DFT results

At the r²SCAN+rVV10 level, the etch step (*Ge)2(*GeH)GeF + HF(g) + NH3(g) → (*Ge)2GeF2 + *GeH2 + NH3(g) (HF breaking the Ge-Ge dimer bond, with NH3 as the proton's relay) on germanium (100) surface in the 2×1 reconstruction with one hydrogen atom at each end of every dimer (supercell cross-section 1.28 nm²) (remark: not checked against measurements) shows an E(slab with both reactants co-adsorbed) − E(slab) − ΣE(isolated molecules) of -1.13 eV, a ΔE_rxn with reactants and products at infinite separation of -0.66 eV, a reaction energy before product desorption (relative to isolated reactants) of -0.95 eV and a desorption energy E_des of the volatile product of 0.28 eV.

According to RPBE//r²SCAN+rVV10, bare Al(110) following sulfur adsorption, 1.1 × 10¹⁴ cm⁻² S added (0.90 nm^2 surface supercell) (remark: r2SCAN+rVV10 missed its lab check on level shifts) has a Φ of 4.37 eV and a work function change relative to the unmodified surface of 0.34 eV.

According to r²SCAN, polar orthorhombic (Pca21) Hf0.5Zr0.5O2 with Al on 6.25% of the cation sites, Ce on 3.12% of the cation sites and compensating vacancies on 1.56% of the O sites (stress-free, one quasi-random Zr15Hf14Al2CeO63 cell, uniform polarization reversal through the tetragonal structure) (remark: the same calculation in r2SCAN+rVV10 missed its lab check; the tetragonal structure is distorted; real films switch at far lower fields) has an intrinsic Ec from the steepest slope of the path (forward) of 10.3 MV/cm and an Ec,int from the path's maximum slope, backward direction of 9.2 MV/cm.

According to r²SCAN with half a core hole, an O atom (neighbours Zn at 1.95 Å (which has 4 O), In at 2.09 Å (6 O), In at 2.20 Å (6 O)) in non-crystalline In–Ga–Zn oxide with [In]:[Ga]:[Zn] = 2:1:2 (pristine, quenched model 3, 1 eV broadening, energies calibrated against the measured ZnO peak) (remark: not checked against measurements; a learned potential made the glass) has a maximum cross-section σ_max of the 1st of 4 O K-edge absorption peaks of 0.95 Mb, an O K-edge absorption cross section at the 2nd of 4 peaks of 0.92 Mb, an O K-edge absorption cross section at the 3rd of 4 peaks of 0.69 Mb and an O K-edge absorption cross section at the 4th of 4 peaks of 0.84 Mb.

At the LDA level, a periodic (100) heterostructure of rutile-structured TiO2 and SiO2 (3 cation layers alternating with 1, unstressed P2/m phase, parent rutile axes, single-domain state at 0 K, strain held fixed) (remark: the same calculation in r2SCAN+rVV10 missed its lab check; undoped rutile TiO2 comes out much too soft) shows an average total (electronic + ionic) dielectric constant of 79.7, an out-of-plane static dielectric constant of 42.6, an εs along a of 42.7, a b-axis static dielectric constant of 47.8 and a static k value in the c direction of 148.

At the HSE06 on r²SCAN geometries level, an additional potassium atom in the amorphous Al2SiO5 matrix (Fermi energy at midgap) (remark: not checked against measurements; a learned potential made the glass) shows a q of the most stable charge state of 1 e.

According to CCSD(T)//ωB97X-D3(BJ), the gas-phase ion-pair formation e⁻ + CaMe → Ca⁺ + CH3⁻ + e⁻ (remark: not checked against measurements) has a thermodynamic threshold (T = 0 K) of 7.46 eV.

According to ωB97M-V/C-PCM//B3LYP-D4, the aqueous cleavage of the Si-H bond of SiHF2-H by HF2⁻ (3 further explicit waters, etchant at 1 mol/L, associative path) (remark: this method missed its lab check; no saddle was found, so a constrained structure stands in for it; in ωB97M-V/SMD it lies below a neighboring minimum, so is no barrier from that side) has an activation free energy from the separated reactants to the first transition state (Si–F bond formation) at 25 °C of 29.8 kJ mol⁻¹.

According to r²SCAN+rVV10, restructured pre-fluorinated monoclinic ZrO2(-111) carrying F, following adsorption of 3.0 HF molecules per nm² (1.33 nm^2 surface supercell) (remark: a rebuilt layer, which a real surface needn't reach) has a pre-modification mean Bader charge of surface F that becomes bonded to 1 added H of -0.74 e, a mean atoms-in-molecules (AIM) Bader charge after the modification for surface F having 1 added H in its coordination shell of -0.75 e, an initial mean bond distance to back-bonded Zr neighbours, intact bonds, for surface F that takes up 1 added H of 2.242 angstrom and a ⟨d(F–Zr)⟩ of the intact back bonds after modification for surface F bonded to 1 of the added H atoms of 2.162 angstrom.

According to PBEsol + defect scattering theory, cubic Al2La [No. 227] (remark: not checked against measurements; this defect holds the excess only above a site fraction of about 4e-11 at 400 °C) has a specific residual resistivity of excess Al present as off-center Al-on-La antisite defects, per at.% at low concentration of 35.2 uOhm cm.

According to HSE06 (relaxed in HSE06), hydrogen interstitial defect in amorphous In-Ga-Zn oxide of metal composition In:Ga:Zn = 1:1:4 (remark: a learned potential made the glass; not checked against measurements) has a SD over sites of the lowest one-hop proton transfer barrier to another O, charge state +1 of 0.26 eV.

According to r²SCAN, tetragonal WSi2 [No. 139] (C11b-type structure, fully relaxed shear deformation in the (010)[100] system) has a ρv² of the slowest elastic wave under 14% shear strain of 112.0 GPa.